Computed values

| Formula | Symmetry | Method | Theoretical Kohn–Sham gap of the ZrBeSi-type polymorph relative to the original structure [eV] | ΔV/V0 (original phase → ZrBeSi-type) [%] |
|---|---|---|---|---|
| ScZnIn | F-43m | the relaxation of a second structure type (r2SCAN) | 0.00 | -7.0 |
| half-Heusler ScPdBi | F-43m | the relaxation of a second structure type (r2SCAN) | -0.25 | -7.5 |